{"compound": "bare Ru(0001) slab", "system": "Cl atom (in Cl3Hf; bonded to Hf, and to Ru of the surface; one of 2 alike) of the adsorbed product of the step HfCl4 → HfCl3* + Cl*, areal coverage of 0.99 per square nanometer", "method": "r2SCAN+rVV10", "remark": "the product may have lower forms", "interatomic distance between bonded Cl and Hf atoms [Å]": 2.41, "d(Cl–Ru_surf) [Å]": 2.53, "height above the topmost non-hydrogen atom of the adsorbate-free surface [Å]": 2.6}
{"compound": "low-cristobalite SiO2 (101) facet terminated by single silanols at 4.9/nm²", "system": "Cl atom (in Cl3Hf; bonded to Hf; accepting an H bond from O; one of 3 alike) of the adsorbed product of the step O-H* + HfCl4 → O-HfCl3* + HCl, areal coverage of 0.61 per square nanometer", "method": "r2SCAN+rVV10", "remark": "the product may have lower forms", "interatomic distance between bonded Cl and Hf atoms [Å]": 2.38, "r(H···A) as hydrogen-bond acceptor from O–H [Å]": 2.27, "height above the topmost non-hydrogen atom of the adsorbate-free surface [Å]": 1.5}
{"compound": "bare, unpassivated (-111) surface of the monoclinic polymorph of HfO2", "system": "Cl atom (in Cl3Hf; bonded to Hf) of the adsorbed product of the step HfCl4 → HfCl3* + Cl*, areal coverage of 0.76 per square nanometer", "method": "r2SCAN+rVV10", "remark": "the product may have lower forms", "interatomic distance between bonded Cl and Hf atoms [Å]": 2.31, "height above the topmost non-hydrogen atom of the adsorbate-free surface [Å]": 3.0}
{"compound": "Cl-covered Si(100)-p(2×1) with all dimers doubly occupied (one Cl per dimer Si)", "system": "surface Cl atom (bonded to Hf of the adsorbate; 3.2 Å above the adsorbate-free surface's top heavy atom) beside reacted HfI4 (split into ClHfI3 (with Cl from the slab, with no bond to the surface) and I (on Si)), areal coverage of 0.85 per square nanometer", "method": "r2SCAN+rVV10", "remark": "other products may be lower", "Cl(surface)-Hf(adsorbate) bond distance [Å]": 2.30}
{"compound": "AlN(0001) with a 3:4 ratio of adsorbed F to top-layer Al", "system": "Cl atom (bonded to Hf; one of 2 alike) of intact adsorbed HfCl4, areal coverage of 1.00 per square nanometer", "method": "r2SCAN+rVV10", "remark": "the slab has an unscreened polarization field; a bond of the surface opens", "interatomic distance between bonded Cl and Hf atoms [Å]": 2.29, "height above the topmost non-hydrogen atom of the adsorbate-free surface [Å]": 2.9}